Computed values

We ran DFT (r2SCAN) on Mn3Sr2O8 in R-3m and found that its ΔE_f is -2.40 eV/atom.

We ran r2SCAN+rVV10 on V4S9I4 in P4/nmm and found that its net magnetic moment μ is 0.00 μ_B/atom.